Calculated properties

GGA-PBEsol run on mercury zinc telluride (Hg4Zn3Te7) in Cm, No. 8, neutral Te vacancy (site 2 of 7), calculated in a cell of 42 atoms finished: calculated E_gap (HOMO-LUMO) = 0.000 eV
HSE run on CdHg2Te3 in Pmm2, Sb substituting for Te (site 3 of 4), 8.33% Sb finished: calculated E_gap (HOMO-LUMO) = 0.000 eV
TM run on LiScPdSn intermetallic in F-43m, No. 216, neutral Sc vacancy, calculated in a cell of 32 atoms finished: calculated E_gap (HOMO-LUMO) = 0.000 eV
DD-r2SCANH run on K2CdN12 in C2/m, neutral N vacancy (site 4 of 6), 45-atom cell finished: calculated E_gap (HOMO-LUMO) = 3.327 eV, net spin magnetisation per cell = 1 μB, maximum site-projected spin moment = 0.246 μB
HSE run on cesium cadmium phosphide (CsCd4P3) in P4/mmm, No. 123, Ge-for-P substitution (4-fold site), site fraction 1/12 finished: calculated E_gap (HOMO-LUMO) = 0.000 eV, maximum site-projected spin moment = 0.238 μB
HSE run on In6AlAs5Sb2 in P1, neutral In-on-Sb antisite (next to 1 Al and 3 In), 28-atom cell finished: calculated E_gap (HOMO-LUMO) = 0.000 eV
r2SCAN+rVV10 run on indium aluminum nitride (In4Al3N7) in I-4m2, No. 119, C-for-N substitution (site 3 of 4), 14.3% C doping finished: calculated E_gap (HOMO-LUMO) = 0.000 eV
GGA-PBEsol run on In3GaAs2Sb2 in C2, Pb substituting for In (site 2 of 2), 1 in 12 finished: calculated E_gap (HOMO-LUMO) = 0.000 eV
AM05 run on YWB4 in Pbam, Hf substituting for Y, 1 in 8 finished: calculated E_gap (HOMO-LUMO) = 0.000 eV
r2SCAN+D3(BJ) run on cadmium tin arsenide (CdSnAs2) in P-4m2, No. 115, neutral Sn vacancy, calculated in a cell of 32 atoms finished: calculated E_gap (HOMO-LUMO) = 0.000 eV
B3LYP run on cesium manganese telluride (CsMnTe2) in P-1, No. 2, neutral Te vacancy (3-fold site), calculated in a cell of 32 atoms (remark: doubtful: the moment doesn't fit the electron count, so bands are partly filled on this k-mesh) finished: calculated E_gap (HOMO-LUMO) = 0.000 eV, net spin magnetisation per cell = 1 μB, maximum site-projected spin moment = 4.309 μB
optB88-vdW run on BaSb2P in C2/m, No. 12, neutral Sb antisite on the P site, calculated in a cell of 32 atoms finished: calculated E_gap (HOMO-LUMO) = 0.000 eV